Computed values

Compound  System  Functional  Remark  Result
methylated a-SiO2 (SiOCH model) with 2.8 Si-CH3 and 1.4 OH per nm²  reaction O-H* + Ru(chd)(CO)3 → O-Ru(CO)3(chd·H)* (Ru(chd)(CO)3 = tricarbonyl(1,3-cyclohexadiene)ruthenium) at a full inhibitor layer of acetic acid (bound by AcOH + OH* → C2H3O2* + H2O; 0.7 per nm²), 1.45 nm² cell  rev-vdW-DF2//r2SCAN+rVV10  not checked against measurements; one patch of a glass that a learned potential made; the slab may have a lower form  E(adsorbed products) − E(separated reactants) 1.93 eV
CHNH2* → CNH2* + H* on Mo(110)  -  rev-vdW-DF2  not checked against measurements  reaction energy with each species adsorbed separately -0.54 eV
clean (0001) facet of Ru  reaction C3H7ClSi* → C3H7* + ClSi* at a full inhibitor layer of trichloro(propyl)silane (bound by Si(nPr)Cl3 → SiC3H7Cl* + 2 Cl*; 1.3 per nm²), 1.57 nm² cell  rev-vdW-DF2//r2SCAN+rVV10  r2SCAN+rVV10 missed its lab check on layers' densities and losses; the products may lie far above their lowest places  ΔEr (products adsorbed on the surface) 0.27 eV
CH2CHCCH* → CHCHCCH* + H* on Ir(211)  -  optB88-vdW//rev-vdW-DF2  not checked against measurements  reaction energy with each species adsorbed separately -0.12 eV
the reaction W(CH3)* → W* + CH3* on W(110)  -  r2SCAN+rVV10//rev-vdW-DF2  this method puts whole depositions too far uphill  reaction energy with each species adsorbed separately -0.42 eV